First-principles data

At the PBEsol+DMFT level, B2 NiMn shows a max. long-lived d moment (PM state) of 3.637 Bohr magnetons and a highest instantaneous on-site magnetic moment of the d electrons of 3.769 Bohr magnetons.
At the PBEsol+DMFT level, LaV2Si2C [P4/mmm] (on the lattice of LaMo2Si2C) shows a max. long-lived d moment (PM state) of 0.488 Bohr magnetons, a highest instantaneous on-site magnetic moment of the d electrons of 1.876 Bohr magnetons and a quasiparticle mass renormalisation of 1.509.
According to PBEsol+DMFT, HfNiBi [F-43m] (biaxial ε_∥ = +1.5%, (110) plane) has a max. long-lived d moment (PM state) of 0.022 Bohr magnetons, a highest instantaneous on-site magnetic moment of the d electrons of 0.973 Bohr magnetons and a quasiparticle mass renormalisation of 1.054.
At the PBEsol+DMFT level, Co2NiSi3P6 [C2] shows a max. long-lived d moment (PM state) of 0.298 Bohr magnetons, a highest instantaneous on-site magnetic moment of the d electrons of 1.423 Bohr magnetons and a quasiparticle mass renormalisation of 1.374.
According to PBEsol+DMFT, CaNi2LiZn2 [P-3m1] has a max. long-lived d moment (PM state) of 0.037 Bohr magnetons, a highest instantaneous on-site magnetic moment of the d electrons of 0.846 Bohr magnetons and a quasiparticle mass renormalisation of 1.130.
At the PBEsol+DMFT level, Ta2NiIrPt2Zn2 [C222] (biaxial ε_∥ = -1.6%, (001) plane) shows a max. long-lived d moment (PM state) of 0.232 Bohr magnetons, a highest instantaneous on-site magnetic moment of the d electrons of 1.012 Bohr magnetons and a quasiparticle mass renormalisation of 1.226.
According to PBEsol+DMFT, Ti2CoGa [F-43m] has a max. long-lived d moment (PM state) of 1.022 Bohr magnetons, a highest instantaneous on-site magnetic moment of the d electrons of 1.858 Bohr magnetons and a quasiparticle mass renormalisation of 1.820.
At the PBEsol+DMFT level, Sr2ScRuO6 [Fm-3m] (remark: not the ground state) shows a max. long-lived d moment (PM state) of 2.317 Bohr magnetons and a highest instantaneous on-site magnetic moment of the d electrons of 2.635 Bohr magnetons.
According to PBEsol+DMFT, CsCl-type CoTi has a max. long-lived d moment (PM state) of 0.482 Bohr magnetons, a highest instantaneous on-site magnetic moment of the d electrons of 1.625 Bohr magnetons and a quasiparticle mass renormalisation of 1.686.
At the PBEsol+DMFT level, PdFeOTe [P4/nmm] (at 3 GPa) shows a max. long-lived d moment (PM state) of 2.994 Bohr magnetons and a highest instantaneous on-site magnetic moment of the d electrons of 3.155 Bohr magnetons.
At the PBEsol+DMFT level, V2Pd5Rh [I4/mmm] shows a max. long-lived d moment (PM state) of 1.179 Bohr magnetons, a highest instantaneous on-site magnetic moment of the d electrons of 2.189 Bohr magnetons and a quasiparticle mass renormalisation of 1.941.
At the PBEsol+DMFT level, V3Te2 [I4/mmm] shows a max. long-lived d moment (PM state) of 0.272 Bohr magnetons, a highest instantaneous on-site magnetic moment of the d electrons of 1.968 Bohr magnetons and a quasiparticle mass renormalisation of 1.335.